Simulation summary

bare Rh(111), Si atom (bonded to 3 Rh of the surface) of the adsorbed product of the step SiH3* → SiH2* + H* (earlier: SiH4 dissociates at its bond to H), coverage 1.01 per nm²
functional: RPBE ΔSCF on r²SCAN+rVV10 geometries
remark: not checked against measurements; two H had left the Si atom beforehand, which the equation doesn't show; the product may have lower forms
core-level Si 2p3/2 binding-energy shift (relative to Si bonded to 4 H in gaseous SiH4, after adding the adsorbate-free surface's work function): -3.43 eV

clean β-Si<sub>3</sub>N<sub>4</sub>(0001) surface, Si atom (in SiH3; bonded to 3 H, and to N of the surface) of reacted SiH4 (split into SiH3 (on N and Si) and H (on Si)), coverage 0.67 per nm²
functional: PBEsol ΔSCF on r²SCAN+rVV10 geometries
remark: not checked against measurements; the surface is metastable, as it has a lower form; other products may be lower
core-level Si 2p3/2 binding-energy shift (relative to Si bonded to 4 H in gaseous SiH4): 0.26 eV

adsorbate-free Si(100) with buckled Si-Si dimers in a p(2×2) arrangement, Si atom (in H8NSi3; bonded to 3 H and N; Si-N 1.70 Å) of reacted trisilylamine (split into H8NSi3 (on Si) and H (on Si)), coverage 0.85 per nm²
functional: PBEsol ΔSCF on r²SCAN+rVV10 geometries
remark: not checked against measurements; other products may be lower
core-level Si 2p3/2 binding-energy shift (relative to Si bonded to 3 H and N in gaseous SiH3(NSi2H6)): -0.69 eV

hydroxylated α-Al2O3(0001), with 15.3 bridging OH per nm², Si atom (in C6H15O3Si; bonded to 3 O, and to O of the surface) of the adsorbed product of the step O-H* + Si(OEt)4 → O-Si(OEt)3* + EtOH, coverage 0.73 per nm²
functional: HSE06 ΔSCF on r²SCAN+rVV10 geometries
remark: not checked against measurements; the product may have lower forms
core-level Si 2p3/2 binding-energy shift (relative to Si bonded to 4 O in gaseous Si(OEt)4): -0.71 eV

adsorbate-free Mo(110), Si atom (in C5H15N2Si; bonded to 2 N and C, and to 2 Mo of the surface) of reacted SiMe2(NMe2)2 (split into C5H15N2Si (on Mo) and CH3 (on Mo)), coverage 0.89 per nm²
functional: RPBE ΔSCF on r²SCAN+rVV10 geometries
remark: not checked against measurements; other products may be lower
core-level Si 2p3/2 binding-energy shift (relative to Si bonded to 2 N and 2 C in gaseous SiMe2(NMe2)2, after adding the adsorbate-free surface's work function): -1.09 eV

bare, unpassivated (100) TiN, Si atom (bonded to 3 H and N, and to N of the surface) of intact adsorbed trisilylamine, coverage 0.86 per nm²
functional: RPBE ΔSCF on r²SCAN+rVV10 geometries
remark: not checked against measurements; at best metastable, as a reacted form is lower
core-level Si 2p3/2 binding-energy shift (relative to Si bonded to 3 H and N in gaseous SiH3(NSi2H6), after adding the adsorbate-free surface's work function): -2.75 eV

OH-terminated m-HfO<sub>2</sub>(-111) (terminal OH: 2.3 nm⁻², bridging OH: 2.3 nm⁻²), Si atom (bonded to 3 Cl and Si, and to 2 O of the surface) of intact adsorbed Si2Cl6, coverage 0.76 per nm²
functional: HSE06 ΔSCF on r²SCAN+rVV10 geometries
remark: not checked against measurements; partly dissociated, with a bond stretched by over 18%; at best metastable, as a reacted form is lower
core-level Si 2p3/2 binding-energy shift (relative to Si bonded to 3 Cl and Si in gaseous Si2Cl6): -1.86 eV

clean NiSi(010) slab (Miller indices referred to the Pnma cell with b shortest), Si atom (bonded to 3 H, and to 2 Ni of the surface; one of 2 alike) of intact adsorbed Si2H6, coverage 0.89 per nm²
functional: RPBE ΔSCF on r²SCAN+rVV10 geometries
remark: not checked against measurements; the thin slab distorts; the surface is metastable, as it has a lower form; at best metastable, as a reacted form is lower
core-level Si 2p3/2 binding-energy shift (relative to Si bonded to 3 H and Si in gaseous Si2H6, after adding the adsorbate-free surface's work function): -2.13 eV